Computed values

r²SCAN gives Ni substituting for Pt (site 2 of 4) in Sc2NbPt9 (P4/mmm) (1 in 18) a substitution energy E_sub of 0.84 eV. PBEsol predicts that the (1 0 0) surface of CsAlTe2 (I4/mcm) (t_film = 4.5 Å) has a surface formation energy of 0.19 J m-2. HSE06 predicts that the (110) surface of Ru2IrSi3 (P4/mmm) (8.3 Å film) (remark: doubtful) has an electronic density of states near the Fermi level (within about 0.2 eV) of 0.161 states/eV per atom. HSE06 predicts that a neutral Al vacancy (6-fold site) in In6Al7 (R-3m) (supercell of 26 atoms) has an electronic density of states near the Fermi level (within about 0.4 eV) of 0.362 states/eV per atom. LDA predicts that K2MgZrSe2S2 (P2/m) (remark: doubtful: it includes the strain energy of another functional's geometry) has a formation energy from the elements of -1.48 eV atom⁻¹. HSE06 predicts that an isolated sheet of ordered WSe0.5Te1.5 (P2/m) (number of layers: 2) has a calculated min. direct gap of 1.514 eV and a hole conductivity effective mass (directional harmonic mean) of 1.827 m₀. r²SCAN gives ordered HfAl2.5Ga0.5 (C222) a reflectance at 589 nm of 49.59 %, a real refractive index (589 nm) of 4.732, a 589 nm extinction coefficient of 2.166, a real refractive index (193 nm) of 1.151 and a 193 nm extinction coefficient of 2.748. r²SCAN gives an Al-on-Si substitution in Fe6CoSi (P4/mmm) (site fraction 1/4) a substitution energy E_sub of 0.14 eV. r²SCAN gives a Pb-on-Ga substitution in ordered In0.5Ga0.5As0.5Sb0.5 (Pmn21) (site fraction 1/8) a substitution energy E_sub of 1.17 eV. r2SCAN+SOC gives the (11-20) surface of Ca2BiSb (R3m) (t_film = 4.9 Å) an electron affinity χ of 3.45 eV. PET-OMat-S (machine-learned potential) predicts that ordered Cd0.25Hg0.25Zn0.5Te (Cm) has an incompressibility of 37 GPa. PBEsol predicts that a neutral In vacancy in InGa3As3Sb (R3m) (32-atom cell, from the pure elements) has a formation enthalpy of 0.48 eV. LDA predicts that Ni5Si2 (Cccm) (remark: doubtful: it includes the strain energy of another functional's geometry) has a formation energy from the elements of -0.48 eV atom⁻¹. As measured, Ni5Si2 (P321) has a formation enthalpy of -72 kcal/mol (298 K). PET-MAD-S 1.6 (machine-learned potential) gives PdNb2Se3S3 (Cm) (remark: doubtful: it includes the strain energy of another functional's geometry) an excess enthalpy over a mechanical mixture of C2/m PdNb2S6 and C2/m PdNb2Se6 of -0.393 meV/atom. MACE-MPA-0 (machine-learned potential) gives a neutral Y vacancy (14-fold site) in Y3ScIn4 (P4/mmm) (32-atom cell, from the pure elements) a formation enthalpy of 1.46 eV. PET-OMAD-S (machine-learned potential) gives Au5In5Sn2Bi3 (R3m) an incompressibility of 65 GPa.